BaSrGe2Se4 (P2/m)
functional: GLLB-SC
remark: doubtful
hole effective mass m_h* harmonically averaged over directions: 0.605 m_0

SbPbF₇ (P1̄, #2)
functional: hybrid DFT (HSE06)
electron effective mass m*: 1.01 m_0

ZrTiFe₂Ir₂Ga₂ (I4̄, #82)
functional: PET-OMat-S (machine-learned potential)
heat of formation: -0.49 eV/atom

GeTiSe₃ (R3̄, #148)
functional: MS0
remark: doubtful: it includes the strain energy of another functional's geometry
heat of formation: -0.72 eV/atom

ZrTaVMoS₈ (Pmm2, #25)
functional: HSE06+D3(BJ)
DOS near E_F (about ±0.4 eV): 0.184 states/eV per atom
spin polarization P close to the Fermi level: 17.16 %
largest local spin magnetic moment μ_spin: 1.006 Bohr magnetons

PtTa₂Te₅Se (Cm, #8)
functional: optB88-vdW
cell volume per atom: 28.2 Å³ per atom

Al₂Ga₂P₃As (P3m1, #156)
functional: DFT (r2SCAN)
theoretical smallest direct gap: 1.825 eV

Ba4AgAu2Bi (R3m), R3m order with 75% unlike pairs
functional: PET-OMat-S (machine-learned potential)
isotropic shear modulus μ (Hill approximation): 9.49 GPa
Hill Young's modulus E_H: 25.21 GPa
maximum phonon frequency at Γ (simulation cell): 89.27 cm⁻¹
relative energy vs. R3̄m ordering: -0.310 meV atom⁻¹
Voigt-Reuss-Hill Poisson ratio ν_VRH: 0.328
longitudinal wave velocity of the polycrystalline aggregate: 2.255 km/s